Compound & Space group & System & Functional & Remark & Result \\
\hline
Co$_{2}$RuSi$_{6}$ & #164 & -1.5% uniaxial strain along [0001] & MACE-MPA-0 (machine-learned potential) & - & energy relative to the unstrained structure 1.330 meV/atom; uniaxial normal stress (compression negative) -2.138 GPa \\
LaCuOS & P4/nmm & +2% biaxial strain in the (001) plane, other dimensions held & PET-OMAD-S (machine-learned potential) & - & energy relative to the unstrained structure 7.307 meV/atom; mean in-plane stress σ$_{∥}$ (positive = tensile) 3.397 GPa \\
Ge$_{2}$AsP & - & two-dimensional crystal, +3% biaxial strain in its plane & GGA-PBE & - & energy relative to the unstrained structure 15.51 meV/atom; avg. in-plane σ$_{2D}$ (tension > 0) 2.309 N/m \\
TiTa2NbC4 & Cm & -1.5% biaxial strain in the (010) plane & SevenNet-l3i5 (machine-learned potential) & - & energy relative to the unstrained structure 9.169 meV/atom; mean in-plane stress σ$_{∥}$ (positive = tensile) -9.072 GPa \\
WSnO$_{5}$ & #6 & +3% shear strain between [001] and [010] & PET-OMAD-S+D3(BJ) (machine-learned potential) & doubtful: the cells may differ in a second way, such as a distortion that only some of them made, so their differences needn't come from the stated change & energy relative to the unstrained structure 0.039 meV/atom \\
MoN & #194 & +2% biaxial strain in the (0001) plane, other dimensions held & PET-OMAD-S (machine-learned potential) & - & energy relative to the unstrained structure 17.39 meV/atom; mean in-plane stress σ$_{∥}$ (positive = tensile) 13.61 GPa \\
Zn$_{3}$MgO$_{4}$ & #160 & +2% uniaxial strain along [1-100] & PET-OMat-S (machine-learned potential) & - & energy relative to the unstrained structure 1.919 meV/atom; uniaxial normal stress (compression negative) 2.557 GPa \\
GaIn$_{3}$Cu$_{4}$O$_{8}$ & #10 & +1% uniaxial strain along [100] & PET-OMAD-S (machine-learned potential) & - & energy relative to the unstrained structure 0.563 meV/atom; uniaxial normal stress (compression negative) 1.387 GPa \\
CuZnSSe & P3m1 & +2% biaxial strain in the (10-10) plane & SevenNet-l3i5 (machine-learned potential) & - & energy relative to the unstrained structure 4.349 meV/atom; mean in-plane stress σ$_{∥}$ (positive = tensile) 1.729 GPa \\
3R-RhCuO$_{2}$ & - & +3% biaxial strain in the (0001) plane & SevenNet-0 (machine-learned potential) & - & energy relative to the unstrained structure 12.00 meV/atom; mean in-plane stress σ$_{∥}$ (positive = tensile) 4.981 GPa \\
HfSSe & #156 & +4.5% uniaxial strain along [0001], other dimensions held & PBE+D3(BJ) & - & energy relative to the unstrained structure 4.723 meV/atom; uniaxial normal stress (compression negative) 1.378 GPa \\
GeS$_{2}$ & - & two-dimensional crystal, +3% uniaxial strain in its plane, at right angles to a shortest lattice vector & MACE-MPA-0 (machine-learned potential) & - & energy relative to the unstrained structure 6.163 meV/atom; uniaxial stress as force per unit width (positive for tension) 1.522 N/m \\
Pt$_{7}$Li & #225 & +1.6% uniaxial strain along [110], other dimensions held & PET-OMat-S (machine-learned potential) & - & energy relative to the unstrained structure 3.505 meV/atom; uniaxial normal stress (compression negative) 4.521 GPa \\
Ti$_{3}$ZrO$_{8}$ & #115 & -3% uniaxial strain along [001] & GGA-PBE & - & energy relative to the unstrained structure 4.371 meV/atom; uniaxial normal stress (compression negative) -3.732 GPa \\
TiHfPbSrO$_{6}$ & #25 & -3.6% uniaxial strain along [100], other dimensions held & GGA-PBEsol & doubtful & energy relative to the unstrained structure 16.32 meV/atom \\
21R-SiC & #160 & +4.5% uniaxial strain along [1-100], other dimensions held & SevenNet-l3i5 (machine-learned potential) & - & energy relative to the unstrained structure 24.80 meV/atom; uniaxial normal stress (compression negative) 16.61 GPa \\